Computed values

compound, space group, system, functional, remark, formation energy E_f [eV]
Sr₃Mg₄Y, P4/mmm, "neutral Sr self-interstitial (Srᵢ), 32-atom supercell, elemental reference states", GGA-PBEsol, -, 2.42
Rh₂PtIn, P4/mmm, "neutral missing Pt atom (v_Pt), 32-atom supercell, elemental reference states", PET-OMAD-S (machine-learned potential), -, 1.72
V₉W₄, R3̄m, "neutral missing vanadium atom (Va_V) (6-fold site), in the vanadium-rich limit, using a cell of 52 atoms", r²SCAN+SOC, doubtful: it includes the strain energy of another functional's geometry, 2.40
InGa₆P₇, Imm2, "neutral missing P atom (v_P) (site 3 of 4), 28-atom supercell, elemental reference states", SevenNet-l3i5 (machine-learned potential), -, 2.36